Within r²SCAN+rVV10, SbSe3Sr in P212121, no. 19 is found to have a compression modulus of 35 GPa.
Within DFT-PBEsol, GaLa3 in Pm-3m, no. 221 is found to have a compression modulus of 46 GPa.
Within r²SCAN+rVV10, Ag2ZnSnTeSe3 in Cm is found to have a compression modulus of 53 GPa.
Hf4O32RuSr23 in Cmmm, no. 65 was studied in DFT-r2SCAN, where its compression modulus equals 95 GPa.
Within DFT-r2SCAN, Ga2PPd8 in C2/m, no. 12 is found to have a compression modulus of 163 GPa.
Within DFT-r2SCAN, CSc3 in R-3m, no. 166 is found to have a compression modulus of 73 GPa.
Measurements on ZnWO4 (P2/c) find a bulk modulus of 145 GPa (wolframite). Within r²SCAN+rVV10, ZnWO4 in P2/c is found to have a compression modulus of 169 GPa.
Within DFT-r2SCAN, CN3Ti8 in Cmmm, no. 65 is found to have a compression modulus of 211 GPa.
GaLiZn3 in Cmcm, no. 63 was studied in r²SCAN+rVV10, where its compression modulus equals 68 GPa.
Within DFT-r2SCAN, KAg5Cd7 in Imm2 is found to have a compression modulus of 62 GPa.
Mn2RuSi in I-4m2, no. 119 was studied in DFT-r2SCAN, where its compression modulus equals 163 GPa.
AsGaOSr in P63mc, no. 186 was studied in r²SCAN+rVV10, where its compression modulus equals 68 GPa.
Al2BaTe4 in P4/nbm, no. 125 was studied in r²SCAN+rVV10, where its compression modulus equals 26 GPa.
Within DFT-r2SCAN, BeIr2Si in Fm-3m, no. 225 is found to have a compression modulus of 296 GPa.
Within DFT-r2SCAN, InO3Si in P-31m, no. 162 is found to have a compression modulus of 133 GPa.
Within r²SCAN+rVV10, CoSi3P3 in P21 is found to have a compression modulus of 130 GPa.
Sm2SiO5 in P21/c was studied in DFT-r2SCAN, where its compression modulus equals 129 GPa.
Al3Cu4 in Pm, no. 6 was studied in DFT-r2SCAN, where its compression modulus equals 130 GPa.
Mg4Pd2Sr in P42/mnm, no. 136 was studied in DFT-r2SCAN, where its compression modulus equals 54 GPa.
Within r²SCAN+U, CaMnNaO4 in Cmcm, no. 63 is found to have a compression modulus of 80 GPa.
LiO12P3Sb2 in P21/c, no. 14 was studied in r²SCAN+rVV10, where its compression modulus equals 56 GPa.
Within DFT-r2SCAN, Li2PbSiO4 in I-42m is found to have a compression modulus of 98 GPa.
Na2PdSe2 in Cmc21, no. 36 was studied in DFT-r2SCAN, where its compression modulus equals 36 GPa.
CsV2Br6 in P-31m was studied in r²SCAN+rVV10, where its compression modulus equals 19 GPa.
Bi5HgSr8 in I-4, no. 82 was studied in r²SCAN+rVV10, where its compression modulus equals 30 GPa.
Within DFT-r2SCAN, GaLu8O32Y7 in Cm, no. 8 is found to have a compression modulus of 159 GPa.
TaMn3 in Fm-3m was studied in DFT-r2SCAN, where its compression modulus equals 106 GPa.
Within r²SCAN+rVV10, BeNa6O4 in P63mc, no. 186 is found to have a compression modulus of 69 GPa.
Within DFT-r2SCAN, Hg15Cd16WO16Se16 in P1 is found to have a compression modulus of 56 GPa.
BaLaPd2Sb2 in P-3m1, no. 164 was studied in r²SCAN+rVV10, where its compression modulus equals 71 GPa.
Fe3Ir4 in I4/mmm, no. 139 was studied in DFT-r2SCAN, where its compression modulus equals 255 GPa.
Within DFT-r2SCAN, Hf4N6Ti in Cmcm, no. 63 is found to have a compression modulus of 236 GPa.